Calculated properties

We ran PET-MAD-S 1.6 (machine-learned potential) on intermetallic Nb5Pt3 (space group Cmmm) (remark: doubtful: it relaxed to a cell whose proportions differ from the given one's by over 8%) and found that its G_VRH is 56.49 GPa, its Hill-averaged Young's modulus is 154.0 GPa, its ν (Hill average) is 0.363, its longitudinal wave speed cL in a polycrystal is 4.505 km s⁻¹, its S-wave velocity of the polycrystalline material is 2.091 km s⁻¹ and its Debye temperature from elastic constants is 273.4 K. We ran PBEsol on infinite-layer SrCuO2 and found that its volume per atom is 12.9 Å³ per atom. When LaYGaAl (space group F-43m) is calculated with PBEsol, the ΔEf is -0.49 eV/atom. We ran HSE06 on intermetallic RuPtCuAl3 (space group I4/mmm) and found that its DOS within ~0.4 eV of EF is 0.182 states/eV per atom, its G_VRH is 102.3 GPa, its Hill-averaged Young's modulus is 258.2 GPa, its highest Γ-point phonon frequency of the simulation cell is 397.5 cm⁻¹, its ν (Hill average) is 0.262 and its longitudinal wave speed cL in a polycrystal is 5.899 km s⁻¹. When yttrium indium scandium telluride (YInSc2Te2) (space group P4mm) (under biaxial strain of +1.6% in the (001) plane, other dimensions fixed) is calculated with r2SCAN+rVV10, the calculated band gap is 0.00 eV. We ran r²SCAN on FeCu2Zn4 (space group I4/mmm) and found that its ΔEf is 0.09 eV/atom. We ran r2SCAN+rVV10 on hafnium tin platinum telluride (Hf2SnPtTe8) (space group P3m1) and found that its volume per atom is 29.9 Å³ per atom. When intermetallic Mg6CdZn (space group I4/mmm) is calculated with optB88-vdW, the DOS within ~0.2 eV of EF is 0.360 states/eV per atom. When intermetallic Ta5Hg (space group P4/mmm) is calculated with LDA, the ΔEf is 0.17 eV/atom. We ran PBEsol on titanium tantalum nitride (TiTaN2) (space group Pmmn) (lattice fixed to that of TiMoN2) and found that its bulk resistivity at room temperature is 18.6 micro-ohm cm. We ran HSE06+D3 on 1T-PtS2 ((10-10) in-plane biaxial strain of +3%) and found that its calculated Eg (direct) is 1.653 eV. We ran optB88-vdW on intermetallic CaAg2Ga3 (space group P6/mmm) and found that its DOS within ~0.2 eV of EF is 0.278 states/eV per atom. When MgZn4S3Te2 (space group Imm2) (uniaxial strain ε = -1% along [100]) is calculated with r²SCAN, the volume per atom is 23.6 Å³ per atom. We ran HISS on SeS2 (space group C2) and found that its calculated band gap is 2.75 eV. When Cd3Hg2Se2Te3 (space group R3m) is calculated with MACE-MPA-0+D3(BJ) (machine-learned potential), the lowest zone-center optical phonon frequency (negative if imaginary) is 16.40 cm⁻¹. When intermetallic W6MoSn (space group Pm-3) is calculated with r²SCAN, the D_calc is 16.63 g/cc, the mean nearest-neighbour distance is 2.596 Å, the lattice constant a is 5.087 Å and the mean distance d_avg of the 14 nearest atoms from the W site is 2.956 Å.